DFT results

Calculations on V_O near the interface of amorphous Al₂O₃ deposited on monolayer WSe₂ (2.1 Å into the amorphous Al2O3 from interface 1, at a site bonded to 3 Al, Fermi level at the VBM of monolayer WSe2, against O2 molecules) with HISS (remark: one site in one model; not checked against measurements) yield a formation energy of the defect with charge q = +1 of 4.72 eV and a formation energy of the defect with charge q = 0 of 6.20 eV.
Calculations on the reaction Ni(tmeda)Cl* + AlH(CH3)2Cl* → NiH(tmeda)Cl* + Al(CH3)2Cl* on Al-terminated Ni2Al3(10-11) (tmeda: tetramethylethylenediamine) with harmonic transition-state theory on RPBE//rev-vdW-DF2 (remark: the barrier may be far too high, as the path may not begin at the reactant's lowest pose) yield a log10 of the forward rate constant in s⁻¹ at 200 °C, per site at unit coverages of -3.8, a log10 of the forward rate constant in s⁻¹ at 300 °C, per site at unit coverages of -1.2, a log10 of the forward rate constant in s⁻¹ at 400 °C, per site at unit coverages of 0.6 and a log10(k_rev/s⁻¹) at 300 °C, per site at unit coverages of 1.3.
Calculations on a surface Hf atom (bonded to 3 O and 4 F, and to C of the adsorbate; 2.2 Å below the adsorbate-free surface's top heavy atom) beside intact adsorbed InMe3 on fluorinated monoclinic HfO₂(1̄11) with a surface F density of 18.3 × 10¹⁴ cm⁻² (coverage 0.76 per nm²) with r2SCAN on r2SCAN+rVV10 geometries (remark: the surface is metastable, as it has a lower form; partly dissociated, with a bond stretched by over 18%; at best metastable, as a reacted form is lower; a bond of the surface opens) yield a ground-state Bader charge of Hf of 2.63 e and a final-state partial charge on Hf from Bader analysis, including the charge of the core hole of 2.72 e.
With r2SCAN+rVV10, we obtain for 4H-SiC(112̄0) dosed from the pristine state to 3.7 adsorbed HF per nm² (1.07 nm² cell) (remark: from a provisional projection) an average F–Si ICOHP of added F bonded to 1 Si of -8.61 eV and an average covalent bond order ICOBI between F and Si for newly added F bonded to 1 Si of 0.65.
Calculations on initially bare Si(100), with buckled dimers (p(2×2)), after adsorbing 10.2 N per nm² (1.18 nm² cell) with rev-vdW-DF2//r2SCAN+rVV10 (remark: a rebuilt layer, which a real surface needn't reach; r2SCAN+rVV10 missed its lab check on level shifts) yield a ΔV_vac relative to the unmodified surface, referenced to the bulk-like potential in the slab interior of 0.11 eV.
With r2SCAN, we obtain for an O atom (bonded to 3 In and 1 Zn; 3.55 Å from the defect) at interstitial H (charge -1; as H on metal; nearest metals In at 1.9 Å, In at 2.0 Å, Zn at 2.9 Å, In at 3.1 Å and In at 3.1 Å) in amorphous In-Zn oxide (In:Zn = 2:1) (remark: such values missed their lab check; a learned potential made the glass; usually not the lowest form at this charge) a ¹⁷O quadrupole coupling C_Q (eQV_zz/h) of -1.83 MHz and an asymmetry ηQ of the quadrupole coupling tensor of 0.47.
Calculations on the aqueous cleavage of the Si-Si bond of SiH(SiH3)2-SiH3 (a cluster model of silicon) by water (6 further explicit waters, in pure water, an alternative to the lowest path found, associative path) with ωB97M-V/C-PCM//B3LYP-D4 (remark: this method missed its lab check) yield a Gibbs free energy barrier at 25 °C (largest rise from the reactants or any preceding minimum) of 150.5 kJ mol⁻¹.
Calculations on a surface N atom (bonded to 2 Si, and to C of the adsorbate; 0.3 Å below the adsorbate-free surface's top heavy atom) beside intact adsorbed RuCp2 on bare (0001)-oriented β-Si₃N₄ surface (coverage 0.67 per nm²) with PBEsol ΔSCF on r2SCAN+rVV10 geometries (remark: its lab check passed, but had no case like this; the surface is metastable, as it has a lower form; partly dissociated, with a bond stretched by over 18%) yield an EB(N 1s) (adsorbate-free surface E_vac = 0, calibrated to one experimental line) of 403.08 eV and a N 1s BE shift from the substrate signal of 0.27 eV.